Calculated properties

When thallium lanthanum selenide (TlLaSe2) [Fd-3m, No. 227] is calculated with DFT-HSE06, the calculated band-gap energy is 1.96 eV.
We ran DFT-HSE06 on Al3BC [P63/mmc, No. 194] and found that its calculated band-gap energy is 0.99 eV.
We ran DFT-HSE06 on SiB3N3H4 [Pmn21, No. 31] and found that its calculated band-gap energy is 5.72 eV.
When Cd2SbP2I [C2/c, No. 15] is calculated with DFT-HSE06, the calculated band-gap energy is 1.99 eV.
When copper zirconium tantalum sulfide (CuZrTaS5) [Cmc21, No. 36] is calculated with DFT-HSE06, the calculated band-gap energy is 0.66 eV.
We ran DFT-HSE06 on SrInSn intermetallic [P63mc, No. 186] and found that its calculated band-gap energy is 0.00 eV.
We ran DFT-r2SCAN on K2PtC6Sb2 [P-3m1] and found that its calculated band-gap energy is 0.00 eV.
When thallium manganese chromium chloride (TlMnCrCl6) [F-43m, No. 216] is calculated with r2SCAN+U+rVV10, the calculated band-gap energy is 1.54 eV.
We ran r2SCAN+rVV10 on NaPF6 [R-3, No. 148] and found that its calculated band-gap energy is 8.58 eV.
We ran r2SCAN+rVV10 on LiCaBi intermetallic [Pnma, No. 62] and found that its calculated band-gap energy is 0.85 eV.
When calcium zirconium titanium oxide (Ca3Zr2TiO9) [Pnma, No. 62] is calculated with DFT-HSE06, the calculated band-gap energy is 3.92 eV.
When chalcopyrite LiInTe2 [I-42d, No. 122] is calculated with DFT-HSE06, the calculated band-gap energy is 2.31 eV. When LiInTe2 (I-42d) is measured, the band gap is 1.46 eV (chalcopyrite).